osmium dioxide in P4<sub>2</sub>/mnm, tetragonal (under 5 GPa) was studied in LDA, where its density of states within about 0.2 eV of the Fermi level equals 0.450 states/eV per atom.